{"compound": "the reaction Al(C2H5)3* → Al(C2H5)2* + C2H5* on Al/Ni-terminated NiAl(110) precovered with 2.4 acac per nm²", "system": "1.64 nm² cell, acac: acetylacetonate", "method": "rev-vdW-DF2", "remark": "this method missed its lab check on clean surfaces' barriers; it binds differently on the clean surface; the clean surface's cell may differ in width", "difference in gas-referenced transition-state energy between the covered and clean surfaces (covered − clean) [eV]": 1.21}
{"compound": "H2* + F* → HF* + H* on Rh(111) predosed to 11.9 F per nm²", "system": "A = 1.01 nm²", "method": "RPBE//rev-vdW-DF2", "remark": "it binds differently on the clean surface", "difference in gas-referenced transition-state energy between the covered and clean surfaces (covered − clean) [eV]": 2.04}
{"compound": "bond cleavage in H2O* to yield OH* and H* on Ru(10-15) with an acetylacetonate adlayer of 1.8 ligands nm⁻²", "system": "1.69 nm² cell, acac: acetylacetonate", "method": "r2SCAN+rVV10//rev-vdW-DF2", "remark": "the same calculation in rev-vdW-DF2 missed its lab check on clean surfaces' barriers; the clean surface's cell may differ in width", "difference in gas-referenced transition-state energy between the covered and clean surfaces (covered − clean) [eV]": 0.22}
{"compound": "elementary step MoO2Br2* → MoO2Br* + Br* on CO-covered Mo(321) with 7.2 preadsorbed CO per nm²", "system": "A = 1.11 nm²", "method": "r2SCAN+rVV10//rev-vdW-DF2", "remark": "the same calculation in rev-vdW-DF2 missed its lab check on clean surfaces' barriers; the saddle has no imaginary mode on a rigid slab; the layer rearranges into a higher form than its reference, and a lower one may exist; the clean surface's value is doubtful", "difference in gas-referenced transition-state energy between the covered and clean surfaces (covered − clean) [eV]": 2.68}
{"compound": "HCOOH(ads) → HCO(ads) + OH(ads) on EtCp-precovered Ir(111) (1.2 (EtCp) per nm²)", "system": "A = 1.61 nm²", "method": "r2SCAN+rVV10//rev-vdW-DF2", "remark": "the same calculation in rev-vdW-DF2 missed its lab check on clean surfaces' barriers; the clean surface's cell may differ in width", "difference in gas-referenced transition-state energy between the covered and clean surfaces (covered − clean) [eV]": -0.01}
{"compound": "Al(CH3)2Cl(ads) → Al(CH3)Cl(ads) + CH3(ads) on Al-terminated CuAl2(001) (θ phase) precovered with 2.2×10¹⁴ dmap per cm²", "system": "1.83 nm² cell, dmap: 1-dimethylamino-2-propoxide", "method": "optB88-vdW//rev-vdW-DF2", "remark": "the same calculation in rev-vdW-DF2 missed its lab check on clean surfaces' barriers; the surface itself rearranges; the layer rearranges into a higher form than its reference, and a lower one may exist; getting through the layer probably has a higher barrier; it binds differently on the clean surface; the clean surface's cell may differ in width", "difference in gas-referenced transition-state energy between the covered and clean surfaces (covered − clean) [eV]": 0.20}
{"compound": "the reaction SiH3Cl* → SiH3* + Cl* on Si-terminated tetragonal MoSi2(112) precovered with 5.6 I per nm²", "system": "1.24 nm² cell", "method": "optB88-vdW//rev-vdW-DF2", "remark": "the same calculation in rev-vdW-DF2 missed its lab check on clean surfaces' barriers; the barrier may be too high, as the path starts above the reactants' lowest state; the surface itself rearranges; the layer rearranges into a higher form than its reference, and a lower one may exist; the search may have missed a lower arrangement of the layer; it binds differently on the clean surface", "difference in gas-referenced transition-state energy between the covered and clean surfaces (covered − clean) [eV]": 1.23}
{"compound": "elementary reaction SiH2Cl2* → SiH2Cl* + Cl* on the Si-terminated (111) surface of C54-phase TiSi2 at a preadsorbed I coverage of 5.9 nm⁻²", "system": "A = 1.36 nm²", "method": "RPBE//rev-vdW-DF2", "remark": "the layer has a lower arrangement that the search missed; the surface itself rearranges; counts from the reactant's rearranged layer; the saddle is mainly another motion than the bond's breaking; it binds differently on the clean surface; the clean surface's value is doubtful", "difference in gas-referenced transition-state energy between the covered and clean surfaces (covered − clean) [eV]": 1.68}
{"compound": "elementary step H2* → 2 H* on the Al/Sc-terminated (111) surface of Al3Sc bearing 6.0 preadsorbed I per nm²", "system": "A = 1.16 nm²", "method": "optB88-vdW//rev-vdW-DF2", "remark": "the same calculation in rev-vdW-DF2 missed its lab check on clean surfaces' barriers; it binds differently on the clean surface", "difference in gas-referenced transition-state energy between the covered and clean surfaces (covered − clean) [eV]": 0.23}
{"compound": "the reaction Ni(CH2CHCH2)(Cp)* → Ni(Cp)* + CH2CHCH2* on Ni/Si-terminated NiSi(111) precovered with 5.2 Cl per nm²", "system": "1.16 nm² cell", "method": "rev-vdW-DF2", "remark": "this method missed its lab check on clean surfaces' barriers; the layer rearranges into a higher form than its reference, and a lower one may exist; the search may have missed a lower arrangement of the layer; it binds differently on the clean surface", "difference in gas-referenced transition-state energy between the covered and clean surfaces (covered − clean) [eV]": 1.67}
{"compound": "the reaction MoBr4* → MoBr3* + Br* on Si-terminated Mo3Si(110) precovered with 8.9 Si per nm²", "system": "1.35 nm² cell", "method": "optB88-vdW//rev-vdW-DF2", "remark": "the same calculation in rev-vdW-DF2 missed its lab check on clean surfaces' barriers; the saddle has no imaginary mode on a rigid slab; the clean surface was searched harder than the layer", "difference in gas-referenced transition-state energy between the covered and clean surfaces (covered − clean) [eV]": 0.89}
{"compound": "cleavage of SiH2I2* into SiHI2* + H* on a tetragonal WSi2(112) slab terminated by Si and pre-covered by 9.6 CO per nm²", "system": "A = 1.24 nm²", "method": "rev-vdW-DF2", "remark": "this method missed its lab check on clean surfaces' barriers; the layer has a lower arrangement that the search missed; the surface itself rearranges; counts from the reactant's rearranged layer; the search may have missed a lower arrangement of the layer; may include a further rebuilding of the surface; the layer is metastable; only an estimate, as no saddle converged; it binds differently on the clean surface; the top lies below the separated reactants or products", "difference in gas-referenced transition-state energy between the covered and clean surfaces (covered − clean) [eV]": 1.25}